Computed values

Calculations on BeCd2Mg3S3Te3 in #8 with PET-OMat-S+D3(BJ) (machine-learned potential) yield a S-wave velocity of the polycrystalline material of 1.872 km s⁻¹ and a Debye temperature (elastic) of 211.6 K.

With PET-OMat-S (machine-learned potential), we obtain for Pd7NiPtFeMn2 in #8 a S-wave velocity of the polycrystalline material of 2.385 km s⁻¹ and a Debye temperature (elastic) of 325.4 K.

With DFT-r2SCAN, we obtain for GaAlCuLiSe4 in #82 a S-wave velocity of the polycrystalline material of 2.385 km s⁻¹ and a Debye temperature (elastic) of 281.7 K.

With MACE-MPA-0 (machine-learned potential), we obtain for PdPt2Zn2O8 in C2 a S-wave velocity of the polycrystalline material of 1.823 km s⁻¹ and a Debye temperature (elastic) of 268.4 K.

Calculations on Bi2AgO3F in #11 with DFT-PBEsol yield a S-wave velocity of the polycrystalline material of 1.604 km s⁻¹ and a Debye temperature (elastic) of 211.6 K.

Calculations on Zn2Ag2TeO6 in #12 with DFT-PBEsol yield a S-wave velocity of the polycrystalline material of 2.012 km s⁻¹ and a Debye temperature (elastic) of 280.4 K.

Calculations on Fe5V4Nb in #123 with DFT-r2SCAN (remark: doubtful) yield a S-wave velocity of the polycrystalline material of 3.353 km s⁻¹ and a Debye temperature (elastic) of 469.1 K.

Calculations on MnCo5Ga2 in I4/mmm with DFT-PBEsol yield a S-wave velocity of the polycrystalline material of 3.074 km s⁻¹ and a Debye temperature (elastic) of 457.5 K.

With MACE-MPA-0 (machine-learned potential), we obtain for NiCu3O4 in #69 a S-wave velocity of the polycrystalline material of 2.307 km s⁻¹ and a Debye temperature (elastic) of 348.6 K.

With PET-OMat-S (machine-learned potential), we obtain for Ba4Si2Te5S3 in P1 a S-wave velocity of the polycrystalline material of 1.571 km s⁻¹ and a Debye temperature (elastic) of 157.4 K.

With MACE-MPA-0 (machine-learned potential), we obtain for Co6WTaTi8 in #139 a S-wave velocity of the polycrystalline material of 2.280 km s⁻¹ and a Debye temperature (elastic) of 317.8 K.

Calculations on Ba5SrS5O in Cm with SevenNet-0 (machine-learned potential) yield a S-wave velocity of the polycrystalline material of 2.186 km s⁻¹ and a Debye temperature (elastic) of 229.0 K.

Calculations on Ni3Pt5CoFe in #8 with EAM (force field) yield a S-wave velocity of the polycrystalline material of 1.856 km s⁻¹ and a Debye temperature (elastic) of 267.3 K.

With EAM (force field), we obtain for AlAuAg4Cu3 in #8 a S-wave velocity of the polycrystalline material of 1.904 km s⁻¹ and a Debye temperature (elastic) of 256.3 K.

Calculations on Cu6NiCo3 in #5 with SevenNet-0 (machine-learned potential) yield a S-wave velocity of the polycrystalline material of 2.203 km s⁻¹ and a Debye temperature (elastic) of 329.3 K.

Calculations on AlVO4 in Cmcm with DFT-PBEsol yield a S-wave velocity of the polycrystalline material of 4.392 km s⁻¹ and a Debye temperature (elastic) of 656.3 K.

With MACE-MPA-0 (machine-learned potential), we obtain for Ga11ScGe6O30 in #1 a S-wave velocity of the polycrystalline material of 3.328 km s⁻¹ and a Debye temperature (elastic) of 490.8 K.

Calculations on Y2Se2Te in #71 with DFT-PBEsol yield a S-wave velocity of the polycrystalline material of 2.125 km s⁻¹ and a Debye temperature (elastic) of 224.4 K.

With DFT-PBEsol, we obtain for Al4InSb5 in #82 a S-wave velocity of the polycrystalline material of 2.438 km s⁻¹ and a Debye temperature (elastic) of 259.7 K.

With PET-OMat-S (machine-learned potential), we obtain for Mn4NiCo3 in #229 a S-wave velocity of the polycrystalline material of 3.282 km s⁻¹ and a Debye temperature (elastic) of 477.3 K.

With DFT-r2SCAN, we obtain for Cr6N2AsP in #121 (remark: doubtful) a S-wave velocity of the polycrystalline material of 3.561 km s⁻¹ and a Debye temperature (elastic) of 531.3 K.

Calculations on Ir2TiHfY4Si4 in #121 with SevenNet-0 (machine-learned potential) yield a S-wave velocity of the polycrystalline material of 1.984 km s⁻¹ and a Debye temperature (elastic) of 245.9 K.

Calculations on Zn4MgS4Se in #44 with DFT-PBEsol yield a S-wave velocity of the polycrystalline material of 2.682 km s⁻¹ and a Debye temperature (elastic) of 327.0 K.

Calculations on Nb5CrMn4 in P4/mmm with DFT-PBEsol yield a S-wave velocity of the polycrystalline material of 3.030 km s⁻¹ and a Debye temperature (elastic) of 420.9 K.